Q: What does DFT-LDA give for CsIS2O (Cm) (remark: doubtful: it includes the strain energy of another functional's geometry)?
A: The enthalpy of mixing ΔH_mix from the R3m end members CsIO3 and CsIS3 is 68.22 meV atom⁻¹.

Q: What does r2SCAN meta-GGA give for LiNbO3-type ZnTiO3 (-1.6% [1-100] uniaxial strain)?
A: The lowest zone-centre optic mode frequency (negative when imaginary) is 128.8 cm^-1, the mean clamped-ion dielectric constant is 5.508 and the direction-averaged n(0) is 2.347.

Q: What does MACE-MPA-0 (machine-learned potential) give for RhSn2 (I4/mcm) (+1% biaxial strain in the (001) plane) (remark: without LO-TO splitting)?
A: The top zone-centre optical mode is 157 cm^-1.

Q: What does r2SCAN meta-GGA give for tetragonal double perovskite Sr2ZnWO6?
A: The lattice parameter a is 5.575 Å, the unit-cell parameter c is 8.031 Å, the ρ is 6.925 g/cm^3 and the mean NN distance is 2.069 Å.